First-principles data

| Crystal | Symmetry | System | Method | Remark | Result |
|---|---|---|---|---|---|
| RbK2OCl | P4/mbm | - | v2-sregTM | - | orientationally averaged effective hole mass (harmonic average) 1.137 m₀ |
| CaSn2Se3 | P-3m1 | - | hybrid DFT (HSE06) | - | theoretical smallest direct gap 0.627 eV |
| PbSn2ZnS4 | Cm | - | MACE-MPA-0 (machine-learned potential) | - | volume per atom 25.9 Å³ per atom |
| ReIr5 | Cmmm | (001) in-plane biaxial strain of +1.5% | PET-OMAD-S (machine-learned potential) | - | strain energy per atom 12.66 meV atom⁻¹; avg. in-plane stress (+ = tension) 9.244 GPa |
| B2NP | Pmc21 | -3.6% biaxial (100) strain at constant perpendicular cell length | DFT (r2SCAN) | - | theoretical smallest direct gap 0.849 eV |
| SrTiPt2Ga | I-4m2 | - | vdW-DF3-opt1 | - | heat of formation -0.84 eV atom⁻¹ |
| D022 TaNi3 | I4/mmm | -3.6% biaxial strain in the (001) plane | DFT (LDA) | - | density of states within about 0.2 eV of the Fermi energy 0.360 states/eV per atom; Fermi velocity averaged over the Fermi surface 4.584 10⁵ m/s; strain energy per atom 42.75 meV atom⁻¹; avg. in-plane stress (+ = tension) -17.43 GPa |
| Mg3CdO4 | Cmmm | P = 5 GPa | DFT-PBEsol | without LO-TO splitting | highest-frequency Γ mode without LO–TO splitting 592 1/cm |